[r2SCAN meta-GGA] Ca4Al6O12S (space group I-43m), for T = 300 K: lattice thermal conductivity = 4.7 W/(m K), lattice thermal conductivity in 100 nm grains = 3.1 W/(m K), lattice thermal diffusivity = 2.6 mm²/s
[r2SCAN meta-GGA] potassium dodecahydro-closo-dodecaborate (space group Fm-3), for T = 600 K: lattice thermal conductivity = 0.48 W/(m K), isotopically pure lattice thermal conductivity = 0.49 W/(m K), lattice thermal conductivity in 100 nm grains = 0.47 W/(m K), lattice thermal diffusivity = 0.20 mm²/s, heat capacity weighted anharmonic linewidth percent of frequency = 5.5